{"formula": "ZrSc2CaO6", "sg": "R3", "xc": "r2SCAN meta-GGA", "cell length a [Å]": 5.476, "cell length c [Å]": 14.45, "density [g cm⁻³]": 4.212, "average nearest-neighbor distance ⟨d_NN⟩ [Å]": 2.082, "shortest O–neighbor distance in the first coordination shell [Å]": 2.037, "longest O bond length in the first coordination shell [Å]": 2.468}
{"formula": "In3Ga2AsSb4", "sg": "R3m", "xc": "r2SCAN meta-GGA", "formation energy [eV per atom]": -0.24}
{"formula": "B2 MnNi", "sg": "Pm-3m", "case": "-0.8% uniaxial strain along [110]", "xc": "rSCAN", "electronic density of states near the Fermi level (within about 0.2 eV) [states/eV per atom]": 0.548, "Fermi-surface average of v_F [10⁵ m/s]": 4.120, "spin polarisation near the Fermi level [%]": -41.42, "highest spin moment of any atom [μB]": 3.842}
{"formula": "ZrSi2O6", "sg": "P-31m", "xc": "mBJ", "theoretical direct band gap [eV]": 4.978}